Relaxed structures from a DFT study of a regular Si-O bond near the interface of SiO2 on GaN(1-100)

They can include metastable forms and reference structures, such as a clean host or a free molecule. Learned potentials proposed many of the starting structures, and made any amorphous part.

A reaction's end (Ga80H6N80O71Si35), relaxed in r2SCAN:
272
Lattice="12.7344 0 0 0 10.3688 0 -0.7418 0.9081 25.2844" pbc="T T T"
N 10.898 4.722 0.403
Ga 10.908 2.748 0.594
N 4.573 4.852 0.626
Ga 1.392 8.054 0.598
N 1.466 10.045 0.593
Ga 1.407 2.805 0.685
N 7.713 4.618 0.698
N 1.397 4.757 0.664
Ga 7.741 8.026 0.691
Ga 10.931 7.954 0.662
N 10.853 9.906 0.656
Ga 4.596 2.893 0.8
Ga 4.552 8.073 0.808
N 4.627 10.025 0.827
Ga 7.735 2.708 0.944
N 7.703 9.996 0.903
Ga 12.525 0.248 1.495
Ga 9.34 5.371 1.54
Ga 12.483 5.434 1.464
N 12.515 2.198 1.571
Ga 2.968 5.488 1.592
N 9.342 7.319 1.627
N 12.551 7.385 1.585
Ga 9.349 0.222 1.728
Ga 2.988 0.289 1.689
N 2.985 2.24 1.681
N 9.409 2.166 1.726
Ga 6.171 5.433 1.651
N 2.918 7.429 1.668
N 6.163 7.377 1.681
Ga 6.152 0.274 1.837
N 6.114 2.213 1.831
N 12.506 4.787 3.342
Ga 12.513 2.825 3.413
N 2.971 4.81 3.429
N 9.35 4.776 3.413
Ga 12.534 8.008 3.42
N 12.531 9.973 3.371
Ga 9.374 2.824 3.521
Ga 2.968 2.855 3.501
N 6.153 4.802 3.491
Ga 2.94 8.026 3.497
Ga 6.16 8 3.519
Ga 9.351 7.971 3.465
N 9.352 9.929 3.526
N 2.967 9.983 3.495
Ga 6.15 2.853 3.607
N 6.15 9.949 3.608
Ga 1.352 5.426 4.334
Ga 10.948 5.417 4.341
Ga 1.355 0.247 4.368
Ga 10.966 0.22 4.378
N 1.358 2.203 4.376
N 7.777 2.184 4.445
N 10.965 2.177 4.408
Ga 4.546 5.44 4.396
Ga 7.77 5.419 4.386
N 1.357 7.376 4.407
N 4.539 7.385 4.415
N 7.763 7.362 4.416
N 10.96 7.366 4.382
Ga 4.54 0.245 4.455
Ga 7.771 0.225 4.453
N 4.537 2.199 4.455
Ga 1.363 2.825 6.216
Ga 10.943 2.818 6.235
N 1.364 4.78 6.185
N 4.557 4.784 6.232
N 7.761 4.774 6.226
N 10.939 4.774 6.192
Ga 1.372 8.007 6.242
Ga 10.958 7.997 6.226
N 1.37 9.963 6.208
N 10.953 9.951 6.218
Ga 4.551 2.831 6.273
Ga 7.767 2.82 6.27
Ga 4.544 8.008 6.256
Ga 7.758 7.999 6.252
N 7.758 9.95 6.274
N 4.544 9.958 6.27
N 2.948 2.181 7.147
Ga 2.95 5.418 7.132
Ga 6.162 5.412 7.143
Ga 9.358 5.406 7.145
Ga 12.519 5.411 7.141
N 9.367 7.357 7.143
N 6.161 2.181 7.161
N 9.358 2.176 7.179
N 12.521 2.176 7.155
N -0.197 7.362 7.192
N 2.953 7.37 7.191
N 6.144 7.362 7.153
Ga -0.204 10.59 7.152
Ga 2.947 10.596 7.16
Ga 6.149 10.593 7.16
Ga 9.364 10.589 7.152
Ga -0.224 2.813 8.982
Ga 2.955 2.815 8.971
Ga 6.162 2.818 8.99
Ga 9.344 2.81 9.019
N -0.218 4.768 8.982
N 2.952 4.772 8.964
N 6.164 4.769 8.981
N 9.353 4.759 8.986
Ga -0.175 7.992 9.044
Ga 2.956 8.003 9.046
Ga 6.136 7.994 8.989
Ga 9.372 7.991 8.973
N -0.202 9.941 8.983
N 2.955 9.949 8.988
N 6.142 9.944 8.982
N 9.353 9.947 8.981
N 7.757 7.33 9.827
N 1.364 2.152 9.87
N 4.562 2.16 9.866
N 7.74 2.183 9.946
N 10.934 2.172 9.943
Ga 1.371 5.426 9.905
Ga 4.555 5.415 9.869
Ga 7.764 5.378 9.919
Ga 10.931 5.382 9.939
N 10.958 7.335 9.926
Ga 1.377 10.557 9.935
Ga 4.548 10.57 9.908
Ga 7.74 10.598 9.868
Ga 10.946 10.581 9.899
N 4.548 7.366 9.97
N 1.406 7.372 10.065
Ga 7.758 8.004 11.606
Ga 1.367 2.833 11.653
Ga 4.546 2.817 11.666
N 1.364 4.795 11.714
N 4.556 4.774 11.673
Ga 10.967 7.964 11.747
N 4.528 9.93 11.73
N 7.723 9.949 11.67
N 10.949 9.915 11.706
Ga 7.711 2.794 11.809
Ga 10.938 2.808 11.785
N 7.778 4.734 11.774
N 10.911 4.755 11.792
Ga 4.571 7.994 11.836
N 1.385 9.905 11.758
Ga 1.426 7.983 11.995
N 2.947 2.195 12.53
N -0.178 2.103 12.648
Ga 6.146 5.345 12.639
N 6.247 7.302 12.587
N 9.303 7.368 12.564
Ga 9.331 10.528 12.589
N 6.088 2.107 12.723
N 9.332 2.098 12.65
Ga -0.211 5.337 12.739
Ga 2.983 5.384 12.658
Ga -0.21 10.501 12.689
Ga 6.133 10.515 12.661
Ga 2.957 10.585 12.723
Ga 9.335 5.396 12.773
N -0.206 7.289 12.868
N 3.11 7.341 13.106
H 9.353 2.386 13.631
Si 2.896 2.834 14.174
O 2.885 4.421 14.162
O 5.984 4.382 14.173
Si 6.391 7.925 14.234
Si 9.243 8.052 14.193
O 6.142 9.503 14.185
O 9.253 9.66 14.176
H 2.867 10.244 14.198
Si 0.031 2.734 14.274
Si 5.762 2.81 14.328
O -0.189 4.318 14.25
O -0.304 9.568 14.261
O 9.393 4.985 14.549
Si 12.148 8.005 14.486
O 1.508 2.273 14.8
O 4.279 2.323 14.828
O 7.847 7.521 14.845
O 10.631 7.479 14.751
O 5.229 7.047 14.934
Si 3.654 7.463 14.887
O 11.654 1.956 15.162
O 6.696 2.143 15.433
O 3.726 8.903 15.678
O 0.18 7.375 15.751
O 2.878 6.436 15.857
H 10.162 9.816 15.913
Si 9.316 4.79 16.146
O 7.872 4.183 16.523
O 10.399 3.689 16.629
O 10.426 9.235 16.638
Si 11.4 2.466 16.678
Si 7.294 2.725 16.813
O 8.361 1.567 17.108
H 11.059 9.761 17.135
O 9.534 6 17.196
O 0.076 2.911 17.308
Si 3.918 9.173 17.285
Si 0.108 7.586 17.368
Si 2.817 6.425 17.49
O 10.853 1.264 17.619
O 0.38 9.177 17.583
O 2.792 10.294 17.618
O 1.282 6.623 17.939
O 3.671 7.718 17.972
O 5.29 9.672 18.017
O 6.326 2.91 18.072
O 3.432 5.1 18.178
O 11.537 7.217 18.212
Si 9.365 1.224 18.29
Si 1.437 10.019 18.461
Si 10.098 6.601 18.588
Si 0.439 2.573 18.85
O 8.982 10.21 18.945
O 0.807 1.014 19.002
O 8.988 7.641 19.117
O 1.655 3.498 19.237
O 4.156 2.787 19.344
O 9.36 2.399 19.403
Si 3.136 4.028 19.367
Si 5.741 2.565 19.527
Si 5.631 9.866 19.622
O 1.829 9.057 19.672
O 11.952 2.973 19.806
O 6.048 1.034 19.896
O 10.367 5.625 19.887
Si 8.554 8.98 19.876
O 6.935 8.993 20.066
Si 10.582 2.472 20.478
O 4.309 9.56 20.53
O 6.353 3.484 20.721
O 3.235 4.654 20.84
Si 2.904 8.783 20.824
O 3.264 7.226 20.864
O 10.84 0.965 20.976
O 8.152 5.375 21.171
O 5.502 5.921 21.238
Si 9.757 5.145 21.315
O 9.412 9.125 21.262
O 10.119 3.579 21.549
Si 6.677 4.839 21.54
Si 3.899 5.928 21.525
O 12.056 9.031 21.757
Si 10.707 9.951 21.807
O 2.061 9.145 22.144
O 10.358 5.86 22.676
Si 0.58 9.311 22.78
O 3.483 5.842 23.099
O 0.332 10.902 23.097
O 6.669 4.693 23.164
O 10.559 10.45 23.331
O 2.641 0.903 23.843
O 8.225 11.055 23.825
O 8.265 6.607 23.94
O 5.439 11.088 23.887
Si 9.874 6.502 24.091
O 5.632 6.845 24.145
O 0.533 8.45 24.145
Si 9.754 1.053 24.297
Si 1.106 1.306 24.255
Si 6.892 5.862 24.252
O 10.098 2.618 24.369
O 0.8 2.87 24.363
Si 4.039 6.651 24.369
O 10.421 7.965 24.372
Si 6.872 1.184 24.544
Si 4.041 1.316 24.5
O 4.086 2.912 24.542
O 3.475 8.13 24.519
H 7.059 8.744 24.467
O 6.97 2.758 24.661
H 0.689 6.001 24.982

A reaction's end (Ga80H6N80O71Si35), relaxed in r2SCAN:
272
Lattice="12.7344 0 0 0 10.3688 0 -0.7418 0.9081 25.2844" pbc="T T T"
N 10.897 4.705 0.395
Ga 10.909 2.729 0.587
N 4.573 4.843 0.625
Ga 1.394 8.04 0.616
N 10.857 9.886 0.638
N 1.471 10.031 0.594
Ga 1.406 2.793 0.681
N 7.714 4.606 0.699
N 1.397 4.745 0.661
Ga 10.931 7.934 0.654
Ga 7.744 8.012 0.683
Ga 4.598 2.884 0.799
Ga 4.553 8.067 0.812
N 4.629 10.018 0.821
Ga 7.738 2.693 0.941
N 7.705 9.981 0.893
Ga 12.524 0.234 1.491
Ga 9.341 5.357 1.542
Ga 12.483 5.418 1.464
N 12.514 2.184 1.564
Ga 2.966 5.477 1.593
N 9.342 7.303 1.619
N 12.547 7.369 1.581
Ga 9.352 0.207 1.718
Ga 2.991 0.28 1.69
N 2.985 2.23 1.673
N 9.412 2.151 1.719
Ga 6.171 5.424 1.653
N 2.922 7.418 1.669
N 6.166 7.367 1.673
Ga 6.155 0.263 1.832
N 6.117 2.201 1.824
N 12.501 4.773 3.336
Ga 12.509 2.812 3.409
N 2.968 4.799 3.425
N 9.347 4.762 3.408
Ga 12.527 7.995 3.418
N 12.526 9.96 3.363
Ga 2.965 2.845 3.498
Ga 9.373 2.811 3.517
N 6.15 4.79 3.485
Ga 2.939 8.015 3.498
Ga 6.159 7.99 3.512
Ga 9.348 7.959 3.458
N 9.35 9.916 3.515
N 2.965 9.972 3.49
Ga 6.149 2.842 3.602
N 6.148 9.938 3.599
Ga 1.347 5.414 4.332
Ga 10.944 5.405 4.339
Ga 1.35 0.236 4.363
Ga 4.538 0.236 4.45
Ga 7.768 0.214 4.445
Ga 10.962 0.208 4.373
N 1.355 2.191 4.368
N 4.535 2.189 4.447
N 7.774 2.172 4.437
N 10.962 2.164 4.402
Ga 4.544 5.429 4.392
Ga 7.766 5.408 4.382
N 1.352 7.365 4.396
N 4.541 7.374 4.403
N 7.758 7.351 4.404
N 10.953 7.353 4.373
Ga 1.356 2.815 6.211
Ga 10.937 2.808 6.231
N 1.356 4.769 6.177
N 4.552 4.774 6.223
N 7.753 4.763 6.218
N 10.931 4.762 6.186
Ga 1.363 7.995 6.236
Ga 4.542 7.999 6.245
Ga 7.748 7.989 6.242
Ga 10.948 7.985 6.22
N 10.944 9.94 6.21
N 1.362 9.952 6.198
Ga 4.545 2.822 6.267
Ga 7.761 2.811 6.264
N 4.539 9.949 6.26
N 7.749 9.941 6.262
N 2.943 2.172 7.137
N 12.515 2.165 7.146
Ga 2.943 5.409 7.123
Ga 6.156 5.404 7.138
Ga 9.35 5.396 7.139
Ga 12.511 5.401 7.138
N 9.35 7.346 7.125
N 6.139 7.354 7.147
Ga 9.355 10.581 7.143
Ga 12.522 10.578 7.147
N 6.155 2.172 7.154
N 9.351 2.167 7.17
N -0.208 7.351 7.174
N 2.954 7.36 7.162
Ga 2.939 10.588 7.151
Ga 6.142 10.584 7.152
N 2.946 4.76 8.949
Ga -0.231 2.806 8.976
Ga 2.945 2.808 8.963
Ga 6.153 2.811 8.985
Ga 9.338 2.802 9.012
N 9.34 4.748 8.976
N -0.23 4.759 8.977
N 6.156 4.762 8.976
Ga -0.193 7.97 9.037
Ga 2.948 7.995 9.017
Ga 6.123 7.986 8.985
Ga 9.356 7.984 8.957
N -0.214 9.926 8.97
N 2.946 9.943 8.975
N 6.129 9.937 8.973
N 9.334 9.941 8.969
N 7.744 7.322 9.828
N 1.358 2.137 9.858
N 4.555 2.155 9.863
N 7.73 2.176 9.942
N 10.925 2.157 9.928
Ga 1.364 5.426 9.9
Ga 4.54 5.409 9.859
Ga 7.758 5.369 9.909
Ga 10.918 5.386 9.935
N 10.914 7.333 9.89
Ga 1.364 10.541 9.925
Ga 4.533 10.565 9.897
Ga 7.725 10.591 9.857
Ga 10.936 10.566 9.881
N 1.414 7.367 10
N 4.536 7.36 9.958
Ga 1.365 2.823 11.64
Ga 7.742 7.993 11.602
Ga 4.535 2.817 11.661
N 1.372 4.764 11.695
N 4.542 4.772 11.664
Ga 11.007 7.941 11.748
N 4.509 9.93 11.721
N 7.7 9.938 11.663
N 10.929 9.907 11.687
Ga 7.702 2.793 11.801
Ga 10.934 2.798 11.767
N 7.766 4.735 11.775
N 10.884 4.727 11.777
Ga 4.529 7.991 11.821
N 1.366 9.902 11.752
Ga 1.344 7.963 11.97
N 2.945 2.191 12.534
Ga 9.322 10.529 12.543
N -0.187 2.092 12.636
N 9.321 2.091 12.637
Ga 2.957 5.387 12.649
Ga 6.125 5.35 12.617
N -0.237 7.248 12.645
N 6.216 7.306 12.584
N 9.299 7.351 12.597
Ga 6.109 10.518 12.649
N 6.084 2.114 12.732
Ga -0.217 5.389 12.701
Ga -0.235 10.484 12.661
Ga 2.931 10.577 12.713
Ga 9.34 5.375 12.757
N 3.084 7.346 13.098
H 9.345 2.355 13.624
O 9.256 9.66 14.138
Si 0.029 2.756 14.243
Si 2.9 2.842 14.171
O -0.203 4.333 14.212
O 2.913 4.431 14.167
O 5.988 4.413 14.17
Si 6.307 7.926 14.225
Si 9.113 8.082 14.151
O 6.1 9.511 14.182
H 2.845 10.251 14.192
Si 5.762 2.841 14.326
O -0.367 9.658 14.292
O 9.416 5.033 14.584
O 1.502 2.298 14.795
O 4.288 2.334 14.835
O 5.156 7.052 14.943
Si 3.581 7.485 14.869
O 7.766 7.538 14.862
O 10.471 7.534 14.976
O 11.654 1.995 15.165
Si 11.736 8.701 15.363
O 6.732 2.254 15.453
O 3.697 8.926 15.678
H 10.286 7.021 15.825
O 2.764 6.503 15.868
O -0.036 7.58 16.031
Si 9.36 4.792 16.163
O 10.81 9.351 16.499
O 7.919 4.282 16.649
Si 11.426 2.483 16.679
O 10.412 3.7 16.695
Si 7.278 2.819 16.855
H 11.069 10.164 16.956
O 9.765 6.104 17.099
O 8.311 1.637 17.184
O 0.102 2.901 17.317
Si 3.919 9.2 17.276
Si 2.797 6.467 17.5
O 10.84 1.278 17.606
Si 0.121 7.686 17.649
O 2.827 10.354 17.624
O 0.414 9.271 17.833
O 3.656 7.755 17.973
O 5.294 9.667 18.032
O 6.262 3.021 18.07
O 3.45 5.139 18.149
O 1.292 6.661 18.066
Si 9.355 1.216 18.296
O 11.552 7.314 18.506
Si 1.54 10.14 18.576
Si 10.128 6.59 18.658
O 9.069 10.112 18.803
Si 0.463 2.664 18.876
O 0.951 1.153 19.107
O 8.929 7.562 19.106
O 1.599 3.692 19.25
O 4.083 2.789 19.315
Si 3.129 4.088 19.351
O 9.351 2.312 19.478
Si 5.678 2.603 19.509
Si 5.663 9.894 19.624
O 6.051 1.078 19.835
O 11.923 3.008 19.78
Si 8.595 8.965 19.826
O 1.96 9.192 19.774
O 10.316 5.521 19.873
O 6.991 9.053 20.048
Si 10.613 2.429 20.502
O 4.414 9.581 20.626
O 6.267 3.497 20.729
O 3.298 4.686 20.825
O 10.96 0.927 20.949
O 3.314 7.258 20.868
Si 3 8.823 20.917
O 8.151 5.295 21.196
O 9.488 9.115 21.183
Si 9.749 5.075 21.343
O 5.541 5.966 21.256
Si 3.937 5.957 21.534
O 10.141 3.519 21.585
Si 6.655 4.824 21.563
O -0.624 8.986 21.768
Si 10.771 9.921 21.789
O 2.123 9.115 22.23
O 10.362 5.83 22.669
Si 0.617 9.275 22.813
O 3.494 5.848 23.096
O 0.343 10.865 23.111
O 6.628 4.673 23.181
O 10.555 10.437 23.295
O 2.645 0.911 23.838
O 8.227 11.036 23.81
O 8.264 6.566 23.915
O 5.442 11.083 23.879
Si 9.872 6.478 24.089
O 5.636 6.844 24.152
O 0.534 8.41 24.169
Si 9.758 1.032 24.281
Si 1.109 1.293 24.261
Si 6.885 5.848 24.259
O 10.102 2.596 24.359
O 0.787 2.854 24.357
Si 4.043 6.647 24.378
O 10.407 7.948 24.355
Si 6.878 1.17 24.537
Si 4.046 1.314 24.499
O 4.098 2.909 24.538
O 3.48 8.126 24.522
H 7.077 8.73 24.459
O 6.991 2.742 24.656
H 0.688 5.995 24.98

A reaction's end (Ga80H6N80O71Si35), relaxed in r2SCAN:
272
Lattice="12.7344 0 0 0 10.3688 0 -0.7418 0.9081 25.2844" pbc="T T T"
N 10.896 4.72 0.41
Ga 10.907 2.745 0.594
N 4.576 4.85 0.631
Ga 1.393 8.057 0.605
N 10.851 9.905 0.65
N 1.464 10.047 0.594
Ga 1.406 2.808 0.687
N 7.715 4.621 0.695
N 1.397 4.76 0.668
Ga 7.739 8.026 0.693
Ga 10.932 7.952 0.657
Ga 4.595 2.893 0.804
Ga 4.551 8.069 0.803
N 4.624 10.024 0.825
Ga 7.734 2.709 0.946
N 7.7 9.995 0.901
Ga 12.522 0.251 1.497
Ga 9.339 5.374 1.546
Ga 12.483 5.436 1.471
N 12.512 2.201 1.571
Ga 2.969 5.491 1.596
N 9.342 7.322 1.625
N 12.55 7.388 1.586
Ga 9.347 0.224 1.727
Ga 2.987 0.292 1.691
N 2.983 2.243 1.682
N 9.408 2.168 1.725
Ga 6.172 5.435 1.656
N 2.92 7.432 1.669
N 6.161 7.379 1.682
Ga 6.15 0.275 1.837
N 6.114 2.215 1.833
N 12.503 4.794 3.346
Ga 12.51 2.832 3.414
N 2.97 4.818 3.433
N 9.347 4.782 3.416
Ga 12.53 8.016 3.424
N 12.527 9.98 3.371
Ga 9.372 2.83 3.522
Ga 2.966 2.862 3.503
N 6.153 4.808 3.493
Ga 2.94 8.033 3.501
Ga 6.158 8.006 3.523
Ga 9.349 7.979 3.467
N 9.35 9.936 3.525
N 2.965 9.989 3.496
Ga 6.149 2.859 3.609
N 6.148 9.955 3.608
Ga 1.35 5.435 4.339
Ga 10.945 5.426 4.346
Ga 10.963 0.23 4.38
Ga 1.351 0.256 4.37
N 1.355 2.212 4.376
N 7.775 2.193 4.446
N 10.962 2.187 4.409
Ga 4.546 5.449 4.401
Ga 7.768 5.428 4.392
N 1.353 7.386 4.409
N 4.539 7.393 4.42
N 7.762 7.372 4.419
N 10.956 7.376 4.386
Ga 7.769 0.234 4.455
Ga 4.538 0.254 4.456
N 4.536 2.208 4.455
Ga 1.359 2.839 6.217
Ga 10.938 2.833 6.237
N 1.359 4.795 6.188
N 4.557 4.798 6.237
N 7.76 4.788 6.231
N 10.934 4.789 6.196
Ga 1.364 8.021 6.247
Ga 10.952 8.012 6.233
N 1.364 9.977 6.208
N 10.948 9.966 6.219
Ga 4.55 2.845 6.274
Ga 7.765 2.834 6.272
Ga 4.545 8.02 6.265
Ga 7.756 8.012 6.26
N 4.542 9.97 6.269
N 7.756 9.964 6.274
N 2.946 2.197 7.143
Ga 2.947 5.434 7.134
Ga 12.513 5.429 7.147
N 6.159 2.197 7.161
N 9.355 2.194 7.181
N 12.517 2.193 7.154
Ga 6.163 5.429 7.152
Ga 9.354 5.423 7.155
N -0.204 7.381 7.202
N 2.947 7.385 7.19
N 6.146 7.379 7.165
N 9.363 7.375 7.155
Ga -0.209 10.607 7.155
Ga 2.944 10.612 7.159
Ga 6.146 10.608 7.16
Ga 9.361 10.607 7.156
Ga -0.23 2.836 8.982
Ga 2.954 2.834 8.967
Ga 6.163 2.839 8.992
Ga 9.34 2.833 9.022
N -0.228 4.792 8.988
N 2.948 4.791 8.965
N 6.168 4.791 8.991
N 9.35 4.782 8.995
Ga 2.947 8.022 9.044
Ga 6.143 8.011 9.009
Ga 9.367 8.014 8.99
N -0.209 9.963 8.984
N 2.949 9.968 8.985
N 6.137 9.961 8.978
N 9.35 9.971 8.985
Ga -0.191 8.015 9.06
N 1.363 2.174 9.86
N 4.56 2.179 9.86
N 7.736 2.207 9.948
N 10.93 2.2 9.941
Ga 4.552 5.434 9.871
Ga 7.768 5.405 9.94
Ga 1.364 5.45 9.904
N 7.764 7.356 9.862
Ga 1.373 10.579 9.931
Ga 4.544 10.588 9.904
Ga 7.73 10.619 9.867
Ga 10.944 10.607 9.904
Ga 10.923 5.414 9.957
N 4.536 7.383 9.961
N 10.945 7.367 9.957
N 1.397 7.395 10.066
Ga 1.368 2.861 11.639
Ga 4.545 2.831 11.661
N 1.355 4.822 11.712
N 4.552 4.788 11.673
Ga 7.79 8.019 11.663
N 10.949 9.948 11.713
N 4.522 9.95 11.725
N 7.71 9.967 11.658
Ga 7.714 2.831 11.813
Ga 10.931 2.853 11.781
N 7.789 4.773 11.801
N 10.897 4.799 11.809
Ga 4.553 8.015 11.821
Ga 10.927 7.996 11.795
N 1.38 9.931 11.753
Ga 1.405 8.009 11.995
N 2.943 2.216 12.522
N -0.174 2.143 12.622
N 9.332 2.135 12.632
Ga 2.974 5.404 12.648
Ga 6.14 5.358 12.641
N 6.216 7.314 12.558
Ga 9.32 10.568 12.556
N 6.086 2.121 12.718
Ga -0.219 5.366 12.744
N 9.312 7.446 12.704
Ga -0.211 10.541 12.686
Ga 6.133 10.524 12.659
Ga 2.952 10.605 12.718
Ga 9.337 5.478 12.833
N -0.225 7.317 12.884
N 3.08 7.362 13.099
H 9.359 2.4 13.619
Si 2.893 2.856 14.163
O 2.892 4.443 14.154
O 6.007 4.387 14.182
Si 6.343 7.91 14.2
O 6.115 9.496 14.183
O 9.145 9.802 14.161
H 2.88 10.266 14.194
Si 0.032 2.762 14.25
Si 5.759 2.817 14.321
O -0.181 4.346 14.256
O -0.235 9.61 14.262
Si 9.199 8.22 14.434
Si 12.174 8.058 14.485
O 9.486 4.975 14.592
O 1.504 2.298 14.788
O 4.273 2.344 14.824
O 7.776 7.458 14.799
O 5.179 7.039 14.909
Si 3.611 7.465 14.877
O 10.652 7.673 14.884
O 11.643 1.946 15.085
O 6.674 2.112 15.426
O 0.214 7.388 15.733
O 3.693 8.897 15.69
O 2.848 6.433 15.855
Si 9.375 4.701 16.167
H 8.481 9.694 16.343
O 9.031 8.899 16.397
O 7.929 4.085 16.518
Si 11.394 2.316 16.633
O 10.434 3.587 16.676
Si 7.283 2.659 16.811
H 8.616 8.301 17.035
O 8.271 1.426 17.129
O 9.551 5.913 17.238
O 0.073 2.708 17.291
Si 0.119 7.588 17.348
Si 3.912 9.147 17.293
O 10.795 1.063 17.467
Si 2.795 6.404 17.485
O 0.406 9.168 17.566
O 2.815 10.281 17.677
O 1.254 6.592 17.94
O 3.655 7.692 17.976
O 5.312 9.616 18.006
O 6.324 2.902 18.069
O 11.492 7.273 18.143
Si 9.377 1.129 18.244
O 3.422 5.083 18.171
Si 1.445 9.974 18.489
Si 10.124 6.561 18.604
Si 0.45 2.488 18.845
O 8.999 10.129 18.942
O 0.823 0.945 19.099
O 8.961 7.596 19.075
O 1.662 3.445 19.166
O 9.407 2.337 19.318
O 4.174 2.796 19.381
Si 3.123 4.011 19.358
Si 5.757 2.546 19.529
Si 5.632 9.837 19.614
O 1.825 8.97 19.673
O 11.963 2.927 19.787
O 6.058 1.004 19.869
O 10.422 5.647 19.926
Si 8.555 8.925 19.898
O 6.935 8.958 20.072
Si 10.585 2.427 20.44
O 4.303 9.551 20.512
O 6.407 3.431 20.729
O 3.161 4.654 20.83
Si 2.908 8.761 20.832
O 3.301 7.218 20.91
O 10.815 0.923 20.958
O 8.164 5.365 21.146
O 5.486 5.838 21.224
Si 9.765 5.119 21.324
O 9.428 9.056 21.267
O 10.098 3.539 21.495
Si 6.697 4.802 21.538
Si 3.888 5.884 21.537
O 12.065 9.016 21.765
Si 10.708 9.92 21.811
O 2.067 9.16 22.141
O 10.355 5.806 22.699
Si 0.588 9.312 22.786
O 3.484 5.799 23.113
O 0.325 10.902 23.1
O 6.711 4.683 23.16
O 10.546 10.44 23.324
O 2.635 0.907 23.842
O 8.219 11.057 23.82
O 8.27 6.616 23.938
O 5.434 11.089 23.884
Si 9.877 6.489 24.102
O 5.632 6.825 24.122
O 0.546 8.451 24.149
Si 6.902 5.86 24.249
Si 9.75 1.052 24.293
Si 1.101 1.308 24.258
O 10.095 2.617 24.362
O 0.792 2.872 24.363
Si 4.041 6.634 24.37
O 10.434 7.952 24.368
Si 6.867 1.184 24.545
Si 4.036 1.317 24.501
O 4.083 2.913 24.543
O 3.481 8.116 24.514
H 7.045 8.738 24.469
O 6.963 2.757 24.664
H 0.688 6.006 24.985
